rutile hafnium dioxide (space group P42/mnm, No. 136) by PBE → length of lattice vector a 4.868 Å, unit-cell edge length c 3.231 Å, D_calc 9.130 g cm⁻³, ⟨dNN⟩ 2.099 Å; vs lab value: HfO2 (phase not stated): density 10.2 g/cm³
CdZnSeTe (space group Pmm2, No. 25) by PBE+D3(BJ) → length of lattice vector a 4.391 Å, b 4.436 Å, unit-cell edge length c 5.238 Å, D_calc 6.255 g cm⁻³, ⟨dNN⟩ 2.691 Å
ordered Hf0.5Zr0.5N (space group P4/mmm, No. 123), +3% biaxial strain in the (001) plane by PBEsol → length of lattice vector a 3.296 Å, unit-cell edge length c 4.484 Å, D_calc 10.15 g cm⁻³, ⟨dNN⟩ 2.242 Å, shortest bond length from N to its first coordination sphere 2.242 Å, maximum first-shell bond length around nitrogen 2.330 Å
Ir2Ni2SiGe3 (space group Pm, No. 6) by PBEsol → length of lattice vector a 5.418 Å, b 3.465 Å, unit-cell edge length c 5.952 Å, D_calc 11.11 g cm⁻³, ⟨dNN⟩ 2.370 Å, β (conventional cell) 90.24 deg